DFT results

ZnCu₂SiSe₂S₂ (C2), temperature: 300 / Boltzmann equation in r2SCAN / orientationally averaged κ_lat at room temperature from r2SCAN 4.91 W/mK / κ_lat along the lowest-conductivity axis (T = 300 K, BTE, r²SCAN) 4.68 W/mK / κph anisotropy ratio (max/min, 300 K, r2SCAN-BTE) 1.13 / average frequency-normalised phonon linewidth at room temperature (Boltzmann transport, r2SCAN) 2.68 % / relative coherence contribution to the lattice thermal conductivity at room temperature (BTE, r2SCAN) 2.05 %
calcium indate (Pnma), temperature: 300 / Boltzmann equation in r2SCAN / orientationally averaged κ_lat at room temperature from r2SCAN 3.46 W/mK / κ_lat along the lowest-conductivity axis (T = 300 K, BTE, r²SCAN) 2.27 W/mK / κph anisotropy ratio (max/min, 300 K, r2SCAN-BTE) 2.50 / average frequency-normalised phonon linewidth at room temperature (Boltzmann transport, r2SCAN) 3.36 % / relative coherence contribution to the lattice thermal conductivity at room temperature (BTE, r2SCAN) 14.20 %
V₂CeO₅ (Pbam), temperature: 300 / Boltzmann equation in r2SCAN (remark: without scattering by electrons or spins) / orientationally averaged κ_lat at room temperature from r2SCAN 5.55 W/mK / κ_lat along the lowest-conductivity axis (T = 300 K, BTE, r²SCAN) 4.78 W/mK / κph anisotropy ratio (max/min, 300 K, r2SCAN-BTE) 1.46
BiLuSrBaO₆ (P2₁), temperature: 300 / Boltzmann equation in r2SCAN / orientationally averaged κ_lat at room temperature from r2SCAN 2.69 W/mK / κ_lat along the lowest-conductivity axis (T = 300 K, BTE, r²SCAN) 2.56 W/mK / κph anisotropy ratio (max/min, 300 K, r2SCAN-BTE) 1.10 / average frequency-normalised phonon linewidth at room temperature (Boltzmann transport, r2SCAN) 3.36 % / relative coherence contribution to the lattice thermal conductivity at room temperature (BTE, r2SCAN) 16.14 %
sodium metaborate (R-3c), temperature: 300 / Boltzmann equation in r2SCAN / orientationally averaged κ_lat at room temperature from r2SCAN 1.24 W/mK / κ_lat along the lowest-conductivity axis (T = 300 K, BTE, r²SCAN) 1.12 W/mK / κph anisotropy ratio (max/min, 300 K, r2SCAN-BTE) 1.16 / average frequency-normalised phonon linewidth at room temperature (Boltzmann transport, r2SCAN) 5.87 % / relative coherence contribution to the lattice thermal conductivity at room temperature (BTE, r2SCAN) 36.84 %
Pr2SeS2 (Pnma), temperature: 300 / Boltzmann equation in r2SCAN / orientationally averaged κ_lat at room temperature from r2SCAN 3.12 W/mK / κ_lat along the lowest-conductivity axis (T = 300 K, BTE, r²SCAN) 2.39 W/mK / κph anisotropy ratio (max/min, 300 K, r2SCAN-BTE) 1.72 / average frequency-normalised phonon linewidth at room temperature (Boltzmann transport, r2SCAN) 1.62 % / relative coherence contribution to the lattice thermal conductivity at room temperature (BTE, r2SCAN) 6.19 %
PdMn₅S₈ (C2/m), temperature: 300 / Boltzmann equation in r2SCAN (remark: without scattering by electrons or spins; metallic, and in good metals electrons carry most of the heat; the lattice part leaves out scattering by electrons, so may be too high) / orientationally averaged κ_lat at room temperature from r2SCAN 5.86 W/mK / κ_lat along the lowest-conductivity axis (T = 300 K, BTE, r²SCAN) 5.55 W/mK / κph anisotropy ratio (max/min, 300 K, r2SCAN-BTE) 1.15
CrSc₃O₆ (R-3), temperature: 300 / Boltzmann equation in r2SCAN (remark: without scattering by spins) / orientationally averaged κ_lat at room temperature from r2SCAN 18.8 W/mK / κ_lat along the lowest-conductivity axis (T = 300 K, BTE, r²SCAN) 17.35 W/mK / κph anisotropy ratio (max/min, 300 K, r2SCAN-BTE) 1.13
AlSiCN (Pca2₁), temperature: 300 / Boltzmann equation in r2SCAN / orientationally averaged κ_lat at room temperature from r2SCAN 238.8 W/mK / κ_lat along the lowest-conductivity axis (T = 300 K, BTE, r²SCAN) 232.33 W/mK / κph anisotropy ratio (max/min, 300 K, r2SCAN-BTE) 1.08 / average frequency-normalised phonon linewidth at room temperature (Boltzmann transport, r2SCAN) 0.18 % / relative coherence contribution to the lattice thermal conductivity at room temperature (BTE, r2SCAN) 0.18 %
Zn₂CdMg₂Te₅ (C2), temperature: 300 / Boltzmann equation in r2SCAN / orientationally averaged κ_lat at room temperature from r2SCAN 6.4 W/mK / κ_lat along the lowest-conductivity axis (T = 300 K, BTE, r²SCAN) 6.20 W/mK / κph anisotropy ratio (max/min, 300 K, r2SCAN-BTE) 1.07 / average frequency-normalised phonon linewidth at room temperature (Boltzmann transport, r2SCAN) 1.08 % / relative coherence contribution to the lattice thermal conductivity at room temperature (BTE, r2SCAN) 1.14 %
strontium orthoborate (Pnnm), temperature: 300 / Boltzmann equation in r2SCAN / orientationally averaged κ_lat at room temperature from r2SCAN 3.07 W/mK / κ_lat along the lowest-conductivity axis (T = 300 K, BTE, r²SCAN) 2.95 W/mK / κph anisotropy ratio (max/min, 300 K, r2SCAN-BTE) 1.07 / average frequency-normalised phonon linewidth at room temperature (Boltzmann transport, r2SCAN) 2.50 % / relative coherence contribution to the lattice thermal conductivity at room temperature (BTE, r2SCAN) 8.00 %
Mg4TeSe2S (I-42m), temperature: 300 / Boltzmann equation in r2SCAN / orientationally averaged κ_lat at room temperature from r2SCAN 11.1 W/mK / κ_lat along the lowest-conductivity axis (T = 300 K, BTE, r²SCAN) 10.73 W/mK / κph anisotropy ratio (max/min, 300 K, r2SCAN-BTE) 1.05 / average frequency-normalised phonon linewidth at room temperature (Boltzmann transport, r2SCAN) 0.82 % / relative coherence contribution to the lattice thermal conductivity at room temperature (BTE, r2SCAN) 0.76 %
MgZnS2 (Pna21), temperature: 300 / Boltzmann equation in r2SCAN / orientationally averaged κ_lat at room temperature from r2SCAN 12.72 W/mK / κ_lat along the lowest-conductivity axis (T = 300 K, BTE, r²SCAN) 12.17 W/mK / κph anisotropy ratio (max/min, 300 K, r2SCAN-BTE) 1.10 / average frequency-normalised phonon linewidth at room temperature (Boltzmann transport, r2SCAN) 1.06 % / relative coherence contribution to the lattice thermal conductivity at room temperature (BTE, r2SCAN) 1.38 %
BaW2O6 (Cmcm), temperature: 300 / Boltzmann equation in r2SCAN (remark: without scattering by electrons; metallic, and in good metals electrons carry most of the heat; the lattice part leaves out scattering by electrons, so may be too high) / orientationally averaged κ_lat at room temperature from r2SCAN 9.56 W/mK / κ_lat along the lowest-conductivity axis (T = 300 K, BTE, r²SCAN) 5.73 W/mK / κph anisotropy ratio (max/min, 300 K, r2SCAN-BTE) 2.81
InZnON (P3m1), temperature: 300 / Boltzmann equation in r2SCAN / orientationally averaged κ_lat at room temperature from r2SCAN 22.0 W/mK / κ_lat along the lowest-conductivity axis (T = 300 K, BTE, r²SCAN) 20.40 W/mK / κph anisotropy ratio (max/min, 300 K, r2SCAN-BTE) 1.23 / average frequency-normalised phonon linewidth at room temperature (Boltzmann transport, r2SCAN) 2.21 % / relative coherence contribution to the lattice thermal conductivity at room temperature (BTE, r2SCAN) 0.35 %
Sr3Sn2O7 (Cmc21), temperature: 300 / Boltzmann equation in r2SCAN / orientationally averaged κ_lat at room temperature from r2SCAN 2.54 W/mK / κ_lat along the lowest-conductivity axis (T = 300 K, BTE, r²SCAN) 2.15 W/mK / κph anisotropy ratio (max/min, 300 K, r2SCAN-BTE) 1.34 / average frequency-normalised phonon linewidth at room temperature (Boltzmann transport, r2SCAN) 3.70 % / relative coherence contribution to the lattice thermal conductivity at room temperature (BTE, r2SCAN) 22.00 %